The point defect V_O in rutile titania (N↑ − N↓ equivalent to 1 μB at q = +1 and 2 μB at q = 0) was studied in DD-r2SCAN (remark: depends on the cell's size; such values missed their lab check), where its relaxation energy in charge state +1, from the equilibrium geometry of charge state 0 equals 0.83 eV, its Huang-Rhys parameter for charge state +1, from the relaxed geometry of charge state 0 equals 18, its effective vibrational energy ħΩ of the charge +1 state along the +1/0 configuration coordinate equals 38 meV and its effective vibrational energy ħΩ of the charge 0 state along the +1/0 configuration coordinate equals 32 meV.
Within DD-r2SCAN, B on Si's site next to O on N's site in β-Si3N4 (P63/m) (on the N site with 3 Si neighbours at a mean 1.74 Å, net spin 1 μB at charge -1 and 0 μB at charge -2, in a metastable form at charge -2) (remark: one charge is never the lowest (negative U); the pair isn't bound at some charges; such values missed their lab check) is found to have a relaxation energy in charge state -1, from the equilibrium geometry of charge state -2 of 1.92 eV, a Huang-Rhys parameter for charge state -1, from the relaxed geometry of charge state -2 of 33, an effective vibrational energy ħΩ of the charge -1 state along the -1/-2 configuration coordinate of 54 meV, a relaxation energy in charge state -2, from the equilibrium geometry of charge state -1 of 1.41 eV, a Huang-Rhys parameter for charge state -2, from the relaxed geometry of charge state -1 of 22 and an effective vibrational energy ħΩ of the charge -2 state along the -1/-2 configuration coordinate of 60 meV.
The As_Si-H_i associate in 4H-carborundum (h configuration on the Si sublattice, M(q = +2) = 0 μ_B, M(q = +1) = 1 μ_B, with the q = +1 state metastable) was studied in r²SCAN (remark: a lower electronic state was found; one charge is never the lowest (negative U); the pair isn't bound at some charges; such values missed their lab check), where its relaxation energy in charge state +2, from the equilibrium geometry of charge state +1 equals 2.37 eV.
Within r²SCAN, the S_O-V_Ga associate in beta-gallia (C2/m, no. 12) (with the Ga site 4-coordinated by O (⟨d⟩ = 1.84 Å) and the O site 3-coordinated by Ga (⟨d⟩ = 1.87 Å), net spin moment 0 μ_B at q = +3, 1 μ_B at q = +2) (remark: it has rearranged away from the named sites; the same atoms are lower as another defect; one charge is never the lowest (negative U); such values missed their lab check) is found to have a relaxation energy in charge state +3, from the equilibrium geometry of charge state +2 of 1.53 eV.
Within r²SCAN, the B_Ge-V_Ge associate in zinc-blende Si0.5Ge0.5 (chemically ordered alloy, total spin moment of 0 μ_B in the -1 charge state and 1 μ_B in the -2 charge state, with the -1 state in a metastable geometry) (remark: the same atoms are lower as another defect; the spin is unsure; the pair isn't bound at some charges; such values missed their lab check) is found to have a relaxation energy in charge state -1, from the equilibrium geometry of charge state -2 of 0.12 eV, a Huang-Rhys parameter for charge state -1, from the relaxed geometry of charge state -2 of 5.3, an effective vibrational energy ħΩ of the charge -1 state along the -1/-2 configuration coordinate of 22 meV, a relaxation energy in charge state -2, from the equilibrium geometry of charge state -1 of 0.13 eV, a Huang-Rhys parameter for charge state -2, from the relaxed geometry of charge state -1 of 5.4 and an effective vibrational energy ħΩ of the charge -2 state along the -1/-2 configuration coordinate of 24 meV.
Within HISS, Os on Al's site in wurtzite AlN (P63mc) (net spin 0 μB at charge +1 and 1 μB at charge 0) (remark: such values missed their lab check) is found to have a relaxation energy in charge state +1, from the equilibrium geometry of charge state 0 of 0.86 eV, a Huang-Rhys parameter for charge state +1, from the relaxed geometry of charge state 0 of 14, an effective vibrational energy ħΩ of the charge +1 state along the +1/0 configuration coordinate of 52 meV, a relaxation energy in charge state 0, from the equilibrium geometry of charge state +1 of 0.84 eV, a Huang-Rhys parameter for charge state 0, from the relaxed geometry of charge state +1 of 14 and an effective vibrational energy ħΩ of the charge 0 state along the +1/0 configuration coordinate of 50 meV.
Within DD-RSH-CAM, Pd on Si's site in diamond cubic Si (Fd-3m) (remark: unreliable, as a larger cell changes the relaxation energy greatly) is found to have a structural relaxation energy after a defect of charge +1 captures an electron of 0.20 eV and an average vibrational quantum for electron capture by a centre of charge +1 of 31 meV.
The Ca_Hf-V_O associate in m-hafnium dioxide (O site, CN = 3 (Hf), d_avg = 2.08 Å, M = 0 μB (q = +2), 1 μB (q = +1), metastable at q = +2) was studied in DD-r2SCAN (remark: may be a broken-symmetry spin state; one charge is never the lowest (negative U); from an extrapolated curve; such values missed their lab check), where its relaxation energy in charge state +2, from the equilibrium geometry of charge state +1 equals 1.24 eV and its Huang-Rhys parameter for charge state +2, from the relaxed geometry of charge state +1 equals 40.
The point defect Rh_Ge in rutile germanium oxide (P42/mnm, no. 136) (N↑ − N↓ equivalent to 2 μB at q = +1 and 1 μB at q = 0) was studied in DD-r2SCAN (remark: such values missed their lab check), where its relaxation energy in charge state +1, from the equilibrium geometry of charge state 0 equals 0.71 eV, its Huang-Rhys parameter for charge state +1, from the relaxed geometry of charge state 0 equals 9.6, its effective vibrational energy ħΩ of the charge +1 state along the +1/0 configuration coordinate equals 64 meV, its relaxation energy in charge state 0, from the equilibrium geometry of charge state +1 equals 0.73 eV, its Huang-Rhys parameter for charge state 0, from the relaxed geometry of charge state +1 equals 9.8 and its effective vibrational energy ħΩ of the charge 0 state along the +1/0 configuration coordinate equals 66 meV.
The point defect Te_O in cubic indium sesquioxide (net magnetization 0 μB (q = +6), 1 μB (q = +5), metastable geometry for q = +6) was studied in HSE (remark: it has rearranged away from the named sites; a lower state was found; one charge is never the lowest (negative U); an unsure charge correction; from an extrapolated curve; such values missed their lab check), where its relaxation energy in charge state +5, from the equilibrium geometry of charge state +6 equals 1.92 eV.
Within r²SCAN, N on S's site in zinc-blende ZnS (F-43m) (net spin 1 μB at charge +2 and 0 μB at charge +1) (remark: it has rearranged away from the named sites; one charge would lose its carrier to a band; from an extrapolated curve; such values missed their lab check) is found to have a relaxation energy in charge state +2, from the equilibrium geometry of charge state +1 of 0.57 eV and a Huang-Rhys parameter for charge state +2, from the relaxed geometry of charge state +1 of 39.
The C_O-Li_i associate in alpha-quartz silicon dioxide (P3221, no. 154) (net magnetization 2 μB (q = +1), 1 μB (q = 0), metastable geometry for q = +1) was studied in DD-r2SCAN (remark: the pair isn't bound at some charges; such values missed their lab check), where its relaxation energy in charge state +1, from the equilibrium geometry of charge state 0 equals 1.52 eV, its Huang-Rhys parameter for charge state +1, from the relaxed geometry of charge state 0 equals 27, its effective vibrational energy ħΩ of the charge +1 state along the +1/0 configuration coordinate equals 49 meV, its relaxation energy in charge state 0, from the equilibrium geometry of charge state +1 equals 1.60 eV, its Huang-Rhys parameter for charge state 0, from the relaxed geometry of charge state +1 equals 25 and its effective vibrational energy ħΩ of the charge 0 state along the +1/0 configuration coordinate equals 56 meV.
The point defect Ta_i in wurtzite gallium(III) nitride (N↑ − N↓ equivalent to 0 μB at q = +5 and 1 μB at q = +4) was studied in DD-r2SCAN (remark: the same atoms are lower as another defect; an unsure charge correction; such values missed their lab check), where its relaxation energy in charge state +5, from the equilibrium geometry of charge state +4 equals 0.74 eV, its Huang-Rhys parameter for charge state +5, from the relaxed geometry of charge state +4 equals 24, its effective vibrational energy ħΩ of the charge +5 state along the +5/+4 configuration coordinate equals 27 meV, its relaxation energy in charge state +4, from the equilibrium geometry of charge state +5 equals 0.81 eV, its Huang-Rhys parameter for charge state +4, from the relaxed geometry of charge state +5 equals 26 and its effective vibrational energy ħΩ of the charge +4 state along the +5/+4 configuration coordinate equals 27 meV.
The point defect N_O in monoclinic zirconium oxide (P21/c, no. 14) (O site, CN = 3 (Zr), d_avg = 2.09 Å, M = 1 μB (q = +2), 0 μB (q = +1), metastable at q = +2) was studied in DD-r2SCAN (remark: one charge is never the lowest (negative U); such values missed their lab check), where its relaxation energy in charge state +2, from the equilibrium geometry of charge state +1 equals 1.35 eV, its Huang-Rhys parameter for charge state +2, from the relaxed geometry of charge state +1 equals 27, its effective vibrational energy ħΩ of the charge +2 state along the +2/+1 configuration coordinate equals 45 meV, its relaxation energy in charge state +1, from the equilibrium geometry of charge state +2 equals 1.36 eV, its Huang-Rhys parameter for charge state +1, from the relaxed geometry of charge state +2 equals 27 and its effective vibrational energy ħΩ of the charge +1 state along the +2/+1 configuration coordinate equals 46 meV.
Within HSE, the point defect Ge_Hf in hafnon (hafnium orthosilicate) (N↑ − N↓ equivalent to 0 μB at q = 0 and 1 μB at q = -1) (remark: one charge is never the lowest (negative U); such values missed their lab check) is found to have a relaxation energy in charge state 0, from the equilibrium geometry of charge state -1 of 1.48 eV, a Huang-Rhys parameter for charge state 0, from the relaxed geometry of charge state -1 of 37, an effective vibrational energy ħΩ of the charge 0 state along the 0/-1 configuration coordinate of 35 meV, a relaxation energy in charge state -1, from the equilibrium geometry of charge state 0 of 1.76 eV, a Huang-Rhys parameter for charge state -1, from the relaxed geometry of charge state 0 of 45 and an effective vibrational energy ħΩ of the charge -1 state along the 0/-1 configuration coordinate of 35 meV.
The Mg_Al-H_i associate in alpha-aluminium oxide (net magnetization 0 μB (q = 0), 1 μB (q = -1), metastable geometry for q = 0) was studied in HISS (remark: one charge is never the lowest (negative U); such values missed their lab check), where its relaxation energy in charge state 0, from the equilibrium geometry of charge state -1 equals 4.66 eV.
Interstitial H in ZrSiO4 (I41/amd) (net spin 0 μB at charge +1 and 1 μB at charge 0) was studied in r²SCAN (remark: one charge is never the lowest (negative U); from an extrapolated curve; such values missed their lab check), where its relaxation energy in charge state 0, from the equilibrium geometry of charge state +1 equals 0.52 eV and its Huang-Rhys parameter for charge state 0, from the relaxed geometry of charge state +1 equals 10.
Within DD-r2SCAN, the V_O-H_i associate in ordered Hf0.5Zr0.5O2 (Pc, no. 7) (2Hf+2Zr-coordinated O site (mean 2.19 Å), net spin polarization 1 μB in the 0 charge state and 0 μB in the -1 charge state, 0 state taken in its metastable configuration) (remark: one charge is never the lowest (negative U); such values missed their lab check) is found to have a relaxation energy in charge state 0, from the equilibrium geometry of charge state -1 of 1.08 eV and a relaxation energy in charge state -1, from the equilibrium geometry of charge state 0 of 0.96 eV.
Within HISS, the Al_C-V_C associate in diamond (carbon) (N↑ − N↓ equivalent to 2 μB at q = -1 and 1 μB at q = -2) (remark: such values missed their lab check) is found to have a relaxation energy in charge state -1, from the equilibrium geometry of charge state -2 of 0.15 eV, a Huang-Rhys parameter for charge state -1, from the relaxed geometry of charge state -2 of 2.5, an effective vibrational energy ħΩ of the charge -1 state along the -1/-2 configuration coordinate of 59 meV, a relaxation energy in charge state -2, from the equilibrium geometry of charge state -1 of 0.26 eV, a Huang-Rhys parameter for charge state -2, from the relaxed geometry of charge state -1 of 3.4 and an effective vibrational energy ħΩ of the charge -2 state along the -1/-2 configuration coordinate of 75 meV.
C on As's site next to a vacancy of As in zinc-blende GaAs (F-43m) (net spin 0 μB at charge 0 and 1 μB at charge -1, in a metastable form at charge 0) was studied in r²SCAN (remark: one charge is never the lowest (negative U); such values missed their lab check), where its relaxation energy in charge state 0, from the equilibrium geometry of charge state -1 equals 0.34 eV, its Huang-Rhys parameter for charge state 0, from the relaxed geometry of charge state -1 equals 30, its effective vibrational energy ħΩ of the charge 0 state along the 0/-1 configuration coordinate equals 11 meV, its relaxation energy in charge state -1, from the equilibrium geometry of charge state 0 equals 0.44 eV, its Huang-Rhys parameter for charge state -1, from the relaxed geometry of charge state 0 equals 36 and its effective vibrational energy ħΩ of the charge -1 state along the 0/-1 configuration coordinate equals 12 meV.
Se on Zn's site in zinc-blende ZnSe (F-43m) (net spin 0 μB at charge 0 and 1 μB at charge -1) was studied in HSE (remark: from an extrapolated curve; such values missed their lab check), where its relaxation energy in charge state -1, from the equilibrium geometry of charge state 0 equals 1.05 eV.
The point defect O_i in stibnite antimony(III) sulfide (Pnma, no. 62) was studied in r2SCAN+rVV10 with HSE06 band edges (remark: a lower state may be missing; unreliable, as a larger cell changes the relaxation energy greatly), where its structural relaxation energy after a defect of charge +4 captures an electron equals 0.24 eV and its average vibrational quantum for electron capture by a centre of charge +4 equals 33 meV.
Interstitial Au in cubic BAs (F-43m) was studied in HSE (remark: a lower state may be missing; a charge may not be stable; unreliable, as a larger cell changes the relaxation energy greatly; this method missed its lab check on levels), where its lattice reorganization energy λ (h⁺ capture, initial q = 0) equals 0.38 eV and its average phonon energy for hole capture in charge state 0 equals 23 meV.